Calculated properties

Compound & Symmetry & Case & Method & ΔH_strain at 1.4% shear strain [meV atom⁻¹] & ΔH_strain at 3.5% shear strain [meV atom⁻¹] & ΔH_strain at 7% shear strain [meV atom⁻¹] & ΔH_strain at 10.5% shear strain [meV atom⁻¹] \\
\hline
CoSi2 & Fm-3m & fluorite-type structure, under a constant hydrostatic pressure of 4 GPa, in shear on (001) along [110], other stresses relaxed, stress and strain counted from the hydrostatic state & DFT-r2SCAN & 0.8 & 4.9 & 19.5 & 42.3 \\